Crystal, Space group, Method, Result
La3ScSn2, No. 71, r²SCAN, colour CIELAB (L*) 73; colour CIELAB (a*) 3; colour CIELAB (b*) 2; colour CIELAB (C*) 4
RbKMoSe4, P21/m, HSE06, computed least direct gap 1.73 eV; computed band gap with spin-orbit coupling 1.66 eV